First-principles data

[GGA-PBEsol] IrRh₄ (R3̄m): density of states within about 0.2 eV of the Fermi level = 1.205 states/eV per atom, shear modulus (Hill average) = 187.2 GPa, Young's modulus (Hill average) = 468.7 GPa, elastic constant C11 = 593.3 GPa, elastic constant C12 = 193.0 GPa, elastic constant C13 = 162.3 GPa
[HSEsol] α-molybdenum monoboride, +3% axial strain along [001] at fixed cross-section: density of states within about 0.2 eV of the Fermi level = 0.268 states/eV per atom, energy relative to the unstrained cell = 16.75 meV/atom, uniaxial stress, positive in tension = 17.21 GPa